Within DFT (LDA), ilmenite CdTiO3 (space group R-3) (+2% biaxial strain in the (0001) plane) is found to have an E(ε) − E(0) of 10.09 meV per atom and a mean in-plane stress (negative in compression) of 6.968 GPa. Zn2AsBr (space group R3m) (+0.75% shear strain between [0001] and [1-100]) was studied in optB88-vdW, where its E(ε) − E(0) equals 0.039 meV per atom and its shear stress component equals 0.057 GPa. ZrHf2Sr3O9 (space group P4/mmm, No. 123) (ε_biax = +3% in the (001) plane, all other strains zero) was studied in DFT-PBEsol, where its E(ε) − E(0) equals 30.12 meV per atom and its mean in-plane stress (negative in compression) equals 11.02 GPa. MgCuSe2 (space group R3m, No. 160) (+2% [0001] uniaxial strain, lateral dimensions fixed) was studied in PET-OMat-S (machine-learned potential), where its E(ε) − E(0) equals 2.234 meV per atom and its σ_uniaxial (tensile > 0) equals 1.460 GPa.